First-principles data

Q: What does ωB97M-V/SMD//B3LYP-D4 with no outer waters give for [Fe(H2O)6]³⁺ dissolved in water (octahedral, S = 5/2)?
A: The minimum Fe–water Wiberg bond order is 0.26 and the maximum iron–water bond order (Wiberg) is 0.27.